DFT results

| Compound | Case | Theory | Hirshfeld charge on the Cu atom [e] | Least positive Hirshfeld charge on one methylcyclopentadienyl ligand [e] | Most positive Hirshfeld charge on one methylcyclopentadienyl ligand [e] | Hirshfeld spin population on the Cu atom | Lowest Hirshfeld spin population on one methylcyclopentadienyl ligand | Highest Hirshfeld spin population on one methylcyclopentadienyl ligand |
|---|---|---|---|---|---|---|---|---|
| gaseous Cu(MeCp)2 | name: bis(methylcyclopentadienyl)copper | ωB97X-D3(BJ) | 0.48 | -0.29 | -0.18 | 0.30 | 0.22 | 0.48 |